formula & space group & system & method & result \\
\hline
ZnLiSb & P6$_{3}$mc, No. 186 & - & HSE06+D3 & computed band gap 0.86 eV \\
W$_{8}$LuBa$_{7}$O$_{32}$ & I-4, No. 82 & (001) surface plane & r²SCAN & E$_{surf}$ 0.41 J/m^2 \\
NbYN$_{2}$ & R-3m, No. 166 & - & r²SCAN & bulk modulus B 242 GPa \\
ZrTi4N & C2/c & (100) surface & the study of adsorption in HSE06+D4 (starting from r2SCAN's structures) & HSE06+D4 adsorption energy of hydrogen -1.43 eV \\